Simulation summary

ScZn2SbS3O3 (space group P1, no. 1) was studied in r2SCAN meta-GGA (remark: doubtful: the cell and its end members may not have kept one structure), where its ScZn2SbO6–ScZn2SbS6 mixing energy (R3 endmembers as reference) equals 68.71 meV/atom.